DFT results

Compound & Case & Theory & Remark & Log10 of the uptake rate on W(110) over that on SiOCH (150 °C) & Log10 of the uptake rate on W(110) over that on SiOCH (250 °C) & Log10 of the uptake rate on W(110) over that on SiOCH (350 °C) \\
\hline
adsorbate-free W(110) against model SiOCH (methylated a-SiO2, 2.8 Si-bound CH3 and 1.4 OH per square nanometre) & initial uptake of tetrakis(dimethylamido)hafnium after the inhibitor (dimethylamino)trimethylsilane (100 Pa; a full layer wherever it stays), precursor partial pressure 10 Pa & transition-state theory on rev-vdW-DF2//r2SCAN+rVV10 (no better than guessing on published processes) & this method missed its lab check on sticking probabilities; first steps on ideal surfaces, not a film's selectivity; one patch of a glass that a learned potential made; the slab may have a lower form; this approach missed its lab check on selectivity; uptake on SiOCH is rough; uptake on W(110) may be too high & -5.6 & -4.8 & -4.2 \\